Computed values

amorphous SiO2 with 4.1 OH per nm², reaction [C7H17NO2Si]H* + MoCl5 → [C7H17NO2Si]MoCl4* + HCl at a full inhibitor layer of (3-aminopropyl)triethoxysilane (bound by APTES + H* → SiC7H18NO2* + C2H6O; 1.4 per nm²), 1.45 nm² cell, gas at 10 Pa
functional: transition-state theory on HSE06-D3(BJ)//r2SCAN+rVV10
remark: not checked against measurements; an unconfirmed saddle; one patch of a glass that a learned potential made; the slab has a lower form; with estimated vibrations
k$_{B}$ T² d ln k/dT for the reaction from the adsorbed state at 400 °C: 0.43 eV
log10(k/s⁻¹) from the adsorbed state at 400 °C: 9.6
log10 of the back-reaction rate constant in s⁻¹ at 400 °C: 8.0
log10 of the reactive sticking probability at 400 °C: -2.0

amorphous Si3N4 with 4.3 NH2 and 4.3 NH per nm², reaction GeH4 → GeH3* + H* (with the H going to the surface's N, opening one of the surface's Si-N bonds), 1.16 nm² cell, gas at 10 Pa
functional: transition-state theory on ωB97M-V//r2SCAN+rVV10
remark: r2SCAN+rVV10 missed its lab check on sticking probabilities; its edge-sharing tetrahedra may be unusually reactive; one patch of a glass that a learned potential made; the slab has a lower form
k$_{B}$ T² d ln k/dT for the reaction from the adsorbed state at 250 °C: 1.29 eV
log10(k/s⁻¹) from the adsorbed state at 250 °C: -0.2
log10 of the back-reaction rate constant in s⁻¹ at 250 °C: 5.2
log10 of the site-normalized forward reaction rate in s⁻¹ at 250 °C, treating the reaction as irreversible: -7.7

bare W(110), reaction HfCl4 → HfCl3* + Cl* at a full inhibitor layer of HCOOH (bound by HCOOH → CHO2* + ½ H2; 7.4 per nm²), 1.48 nm² cell, gas at 10 Pa
functional: transition-state theory on rev-vdW-DF2//r2SCAN+rVV10
remark: not checked against measurements; the inhibitors move aside, over an unknown barrier; with estimated vibrations
k$_{B}$ T² d ln k/dT for the reaction from the adsorbed state at 250 °C: 1.33 eV
log10(k/s⁻¹) from the adsorbed state at 250 °C: 0.3
log10 of the back-reaction rate constant in s⁻¹ at 250 °C: 6.0
log10 of the site-normalized forward reaction rate in s⁻¹ at 250 °C, treating the reaction as irreversible: -0.8

a-Al$_{2}$O$_{3}$ with an OH site density of 7.2 sites/nm², reaction O-H* + GaCl3 → O-GaCl2* + HCl, surface cell area 1.11 nm², p = 10 Pa
functional: transition-state theory on ωB97M-V//r2SCAN+rVV10
remark: r2SCAN+rVV10 missed its lab check on sticking probabilities; includes a surface proton's move; one patch of a glass that a learned potential made; other bonds change too; the saddle covers only part of the step; the slab has a lower form; with estimated vibrations
k$_{B}$ T² d ln k/dT for the reaction from the adsorbed state at 250 °C: 1.38 eV
log10(k/s⁻¹) from the adsorbed state at 250 °C: -1.5

bare Ru(0001) slab, reaction HfCl4 → HfCl3* + Cl* at a full inhibitor layer of diethyl sulfide (bound by Et2S → C2H5S* + C2H5*; 2.5 per nm²), surface cell area 1.57 nm², p = 10 Pa
functional: transition-state theory on optB88-vdW//r2SCAN+rVV10
remark: not checked against measurements; the inhibitors move aside, over an unknown barrier; with estimated vibrations
k$_{B}$ T² d ln k/dT for the reaction from the adsorbed state at 250 °C: 0.75 eV
log10(k/s⁻¹) from the adsorbed state at 250 °C: 5.8
log10 of the back-reaction rate constant in s⁻¹ at 250 °C: 12.1
log10 of the site-normalized forward reaction rate in s⁻¹ at 250 °C, treating the reaction as irreversible: 4.1

amorphous HfO2 with 6.7 OH per nm², reaction Hf(NMe2)4 → HfC8H24N4(H)* (in which the surface's O-H bond parts, with what it took from the surface in brackets; Hf(NMe2)4 = tetrakis(dimethylamido)hafnium) at a full inhibitor layer of 1,2,4-triazole (bound by triazole + OH* → C2H2N3* + H2O; 4.2 per nm²), 1.19 nm² cell, gas at 10 Pa
functional: transition-state theory on rev-vdW-DF2//r2SCAN+rVV10
remark: not checked against measurements; one patch of a glass that a learned potential made; with estimated vibrations
k$_{B}$ T² d ln k/dT for the reaction from the adsorbed state at 250 °C: 0.52 eV
log10(k/s⁻¹) from the adsorbed state at 250 °C: 8.1
log10 of the back-reaction rate constant in s⁻¹ at 250 °C: 5.2
log10 of the site-normalized forward reaction rate in s⁻¹ at 250 °C, treating the reaction as irreversible: 0.6

bare TiN(100), reaction MoO2Cl2 → MoO2Cl* + Cl* at a full inhibitor layer of pivalic acid (bound by tBuCOOH → C5H9O2* + ½ H2; 3.9 per nm²), 1.78 nm² cell, gas at 10 Pa
functional: transition-state theory on r2SCAN+rVV10
remark: not checked against measurements; its electronic state is in doubt; the adsorbed precursor is ionized, so this holds only at about one per cell; the reference layer relaxed to a lower form; with estimated vibrations
k$_{B}$ T² d ln k/dT for the reaction from the adsorbed state at 400 °C: 1.77 eV
log10 of the pre-exponential factor for the reaction from the adsorbed state in s⁻¹ at 400 °C: 10.5
log10(k/s⁻¹) from the adsorbed state at 400 °C: -2.7
log10 of the site-normalized forward reaction rate in s⁻¹ at 400 °C, treating the reaction as irreversible: -11.1